Simulation summary

crystal & space group & method & volume [Å³/atom] \\
\hline
LaLuRu$_{6}$Si$_{4}$ & P6/mmm, no. 191 & r2SCAN & 16 \\
GeSi2O6 & C2 & rigid-ion Morse (force field) & 14 \\